Compound; System; Theory; Remark; pre-reaction adsorption energy (negative = favorable) [eV]; Reaction energy ΔEr (free reactants → free products) [eV]; E(adsorbed products) − E(separated reactants) [eV]; Desorption energy of the gas-phase product [eV]
α-cristobalite SiO2(101) with 4.9 OCH3 per nm²; etch step (*O)3Si(OCH3) + HCl(g) → (*O)3SiCl + CH3OH(g) (HCl replacing OCH3), A_cell = 1.63 nm²; HSE06-D3(BJ)//r2SCAN+rVV10 with a ωB97M-V cluster correction; not checked against measurements; -0.28; 0.31; -0.03; 0.34